Calculated properties

Within DFT-r2SCAN, SnGa<sub>4</sub>O<sub>7</sub> in Pc is found to have an E<sub>f</sub> of -1.82 eV/atom.
Rb<sub>3</sub>TaSeTe<sub>3</sub> in Cm (Cm order with 47% unlike pairs) was studied in PET-OMat-S (machine-learned potential), where its E<sub>f</sub> equals -0.88 eV/atom.